DFT results

Calculations on interstitial F at the coincidence interface of Si-terminated NiSi2(111) with Ti-terminated TiN(111) (most stable interstitial site, one solute atom per 0.88 nm², matched at 7:12 surface cells, rotated by 10.9°, TiN strained by -2.8% and -2.8%) with r2SCAN (remark: not checked against measurements; an idealized interface, with no sites tried inside the TiN) yield a segregation energy from an interstitial site in bulk NiSi2 (negative if bound) of -2.59 eV. With rev-vdW-DF2//r2SCAN+rVV10, we obtain for the etch step (*Si)2GeCl2 + Cl(g) → (*Si)GeCl3 + *Si• (Cl• breaking the Ge-Si back bond, from the Ge side; once the site has reacted with 1 Cl2) on Si0.5Ge0.5(100) (2×1) reconstruction with one Cl on each atom of the dimers (starting geometry around one Ge atom: Ge-Cl bonds of 2.14 and 2.24 Å, Ge-Si bonds of 2.37 and 2.46 Å, in a cell of 1.22 nm²) (remark: r2SCAN+rVV10 missed its lab check on barriers; includes the strain of a crowded layer; its electronic state is in doubt; one random arrangement of the alloy; semilocal DFT tends to lower or remove radicals' barriers; the etchant has already bound at the start; the path was followed in a higher electronic state; the saddle covers only part of the step; the saddle may be that of another motion) a reverse barrier of 0.47 eV. With PBE0-D3(BJ)//ωB97X-D3(BJ), we obtain for the pre-reaction adduct of MoOCl4 with Si(OCH3)(OSiH3)3 on the gas-phase route to MoO(OSi(OSiH3)3)Cl3 + CH3Cl (singlet; second reactant: a molecular model of a methoxy group; surface modeled: silica) (remark: not checked against measurements) an enthalpy at 298 K relative to the separated reactants of -56.4 kJ/mol. With ωB97M-V//r2SCAN+rVV10 with a CCSD(T) cluster correction, we obtain for the etch step (*Si)2(*SiF)GeF + HF(g) → (*Si)(*SiF)GeF2 + *SiH (HF breaking the Ge-Si back bond; Ge in place of the reacting Si atom) on Si(100)-(2×1) passivated with one F per dimer atom (two per dimer) (surface unit cell of 1.18 nm²) (remark: r2SCAN+rVV10 missed its lab check on barriers) an activation barrier (from the adsorbed state) of 2.20 eV, a transition-state energy (relative to the separated reactants) of 1.70 eV and a reverse barrier of 1.52 eV. With r2SCAN+rVV10, we obtain for the reaction Ge-O + H2O → Ge-OH + H-O of one molecule with one Ge-O bond in vitreous GeO2 (one representative site, d(Ge–O) = 1.75 Å, ∠Ge–O–Ge = 132°, attacked Ge bound to 4 O, leaving O to 2 Ge) (remark: a learned potential made the glass; other bonds change too) a zero-point correction to the energy of the molecule beside the bond before it reacts (relative to the free gas and the empty glass) of 0.11 eV. Calculations on the gas-phase reaction SiCl3(OtBu) → SiCl2(OtBu) + Cl with CCSD(T)//PBE0-D3(BJ) yield a bond dissociation enthalpy at 298 K of 465.0 kJ/mol. Calculations on the reaction NH2* + aniline → NHPh* + NH3 on α-cristobalite SiO2(101) with 4.9 NH2 per nm² (1.63 nm² cell) with rev-vdW-DF2//r2SCAN+rVV10 (remark: r2SCAN+rVV10 missed its lab check on barriers; the slab has a lower form; the surface is metastable, as it has a lower form) yield an activation barrier (from the adsorbed state) of 1.49 eV and a transition-state energy (relative to the separated reactants) of 0.83 eV. Calculations on an O atom (bonded to Ru; one of 2 alike) of intact adsorbed RuO4 on Ru(0001) fully covered with fcc-site H (surface concentration Γ = 0.99 nm⁻²) with r2SCAN ΔSCF on r2SCAN+rVV10 geometries (remark: its lab check passed, but had no case like this; at best metastable, as a reacted form is lower; a charge-transfer final state, so the main line may lie higher) yield a core-level O 1s binding energy (from the Fermi level, calibrated to one measured line) of 529.21 eV. Calculations on Pd5ZnP [P4/mmm] with PBEsol + Boltzmann transport (remark: the same calculation in r2SCAN missed its lab check) yield an electron mean free path at 295 K, as ρλ over the phonon-limited resistivity (along a) of 11.0 nm, an electron mean free path at 295 K, as ρλ over the phonon-limited resistivity (along c) of 9.98 nm, a current-weighted electron mean free path at 295 K (along a) of 12.7 nm and a current-weighted electron mean free path at 295 K (along c) of 11.0 nm. With optB88-vdW//r2SCAN+rVV10, we obtain for the reaction [C4H9S]* + HfCl4 → Cl* + [C4H9S]HfCl3 at a full inhibitor layer of butanethiol (bound by BuSH + OH* → C4H9S* + H2O; 3.3 per nm²), less one molecule per cell, on amorphous HfO2 surface with an OH density of 6.7 nm⁻² (1.19 nm² surface unit cell) (remark: not checked against measurements; one patch of a glass that a learned potential made; the separated products may be too high) a reaction energy (from the separated reactants to the separated products) of 0.67 eV. Calculations on silver orthoborate (Ag3BO3) [R32] (r2SCAN-relaxed structure) with r2SCAN + SOC (remark: the lattice has imaginary phonons at 295 K in one or more functionals) yield a mean Fermi velocity of 3.59 ×10⁵ m/s. With r2SCAN+rVV10//rev-vdW-DF2, we obtain for Ir(CH3C(O)CHC(CH2)O)(acac) adsorbed on Si-terminated IrSi(011) (axes b < a < c) (acac: acetylacetonate) (remark: the same calculation in rev-vdW-DF2 missed its lab check) a formation energy (against Ir(s), CH4(g), H2O(g) and H2(g)) of 9.54 eV.